Simulation summary

| formula | symmetry | case | functional | remark | energy of substitution [eV] |
|---|---|---|---|---|---|
| yttrium scandium aluminum nitride YSc2AlN4 | Cmmm | Se_{N} defect (next to 1 Al, 4 Sc and 1 Y), 1 out of 16 | r2SCAN+SOC | - | 2.88 |
| Sr3V2O8 | R-3m | Pb substituting for Sr (10-fold site), 1 in 6 | WC | doubtful: it includes the strain energy of another functional's geometry | 4.39 |
| SrB2MnO6 | R-3 | Se_{O} defect, 1 out of 24 | HSE06 | - | 4.74 |
| titanium silicide Ti5Si4 | P41212 | Sb_{Si} defect (site 2 of 2), 1 out of 16 | HSE06 | - | 0.92 |
| orthorhombic copper germanate | - | B_{Ge} defect, 1 out of 8 | rVV10 | not the ground state | -0.86 |
| ScCoFeGe2 | I-4m2 | Zn substituting for Fe, 1 in 5 | HSE06 | - | -0.47 |
| barium palladium antimonide BaPd2Sb2 | P4/nmm | As_{Sb} defect (4-fold site), 1 out of 12 | PET-OMat-S (machine-learned potential) | - | 0.09 |
| Ag9Al2Sn intermetallic | P4/mmm | Fe_{Al} defect, 1 out of 4 | PBEsol | - | 1.78 |
| Pt2Si | P31m | W substituting for Pt (4-fold site), 1 in 18 | PBEsol | - | 2.45 |
| VSn4S3Se7 | P3m1 | Bi substituting for Sn (site 2 of 4), 1 in 12 | HSE06+D3(BJ) | doubtful: it includes the strain energy of another functional's geometry | 1.42 |
| MoMnGaC | P63mc | Si substituting for C, 1 in 8 | r2SCAN | - | 1.96 |
| titanite-type CaGe2O5 | C2/c | As substituting for Ge (6-fold site), 1 in 8 | SevenNet-0+D3(BJ) (machine-learned potential) | - | 2.25 |
| Sr4FeSbO8 | Cmmm | N_{O} defect (next to 1 Fe), 1 out of 16 | r2SCAN+rVV10 | not the ground state; doubtful: it includes the strain energy of another functional's geometry | 4.41 |
| Y2Cu3InGa4 intermetallic | C222 | Sn_{Ga} defect (site 1 of 3), 1 out of 12 | BEEF-vdW | doubtful: it includes the strain energy of another functional's geometry | 0.37 |
| CuBC4N4 | P-43m | Cd substituting for Cu, 1 in 4 | r2SCAN+D3(BJ)-ATM | - | 2.31 |
| ScHfZr2 intermetallic | P4/mmm | Y_{Hf} defect, 1 out of 8 | mBEEF | doubtful: it includes the strain energy of another functional's geometry | 0.17 |
| Mg2Ga intermetallic | P-62m | Pb_{Mg} defect (13-fold site), 1 out of 18 | HSE06 | - | 0.58 |
| iron cobalt nickel boride FeCo4Ni3B4 | Amm2 | Mn_{Co} defect (next to 4 B, 2 Co and 9 Ni), 1 out of 12 | BEEF-vdW | doubtful: it includes the strain energy of another functional's geometry | -0.25 |
| Mg2ScSn | P4/mmm | Sb substituting for Sn, 1 in 8 | PBEsol | - | -0.02 |
| chalcopyrite CdSiAs2 | I-42d | Se substituting for Cd, 1 in 10 | r2SCAN | - | 2.02 |
| chromium manganese iridium silicide CrMnIrSi | F-43m | Sn_{Si} defect, 1 out of 8 | PBEsol | doubtful | 1.96 |
| Hg3Zn5S5Se3 | P3m1 | Br substituting for Se (next to 4 Hg), 1 in 9 | PBEsol | - | 0.12 |
| CuSiO3 | Pmma | Ge substituting for O (2-fold site), 1 in 24 | r2SCAN+D3(BJ) | not the ground state | 7.44 |
| LaCu2BiO2Te2 | P4mm | Mg_{Bi} defect, 1 out of 4 | PBEsol | - | -2.29 |
| rhombohedral LAO | R-3c | Hf_{Al} defect, 1 out of 8 | PBEsol | - | 1.76 |
| vanadium chromium aluminum boride VCr2AlB4 | Pmmm | Zr_{V} defect, 1 out of 4 | HSE06 | - | 1.18 |
| LaNiBi intermetallic | P63/mmc | P_{Bi} defect, 1 out of 12 | r2SCAN | - | -1.54 |
| Cd3SbBr3 | Pm | Li_{Cd} defect (site 1 of 3), 1 out of 12 | r2SCAN | doubtful | -1.02 |
| silver indium aluminum telluride AgIn4AlTe8 | P-42m | Sb_{Te} defect (next to 1 Ag and 2 In), 1 out of 16 | HSE06 | doubtful: it includes the strain energy of another functional's geometry | 1.34 |
| antiperovskite Ti3InN | - | Fe_{In} defect, 1 out of 8 | r2SCAN+rVV10 | doubtful: the cells may differ in a second way, such as a distortion that only some of them made, so their differences needn't come from the stated change | -0.04 |
| TaWGe | P31m | Zr substituting for Ta, 1 in 9 | HSE06 | - | -0.65 |
| sodium gallium iodide Na2GaI3 | Immm | Br_{I} defect (site 2 of 2), 1 out of 27 | PBEsol | - | -0.36 |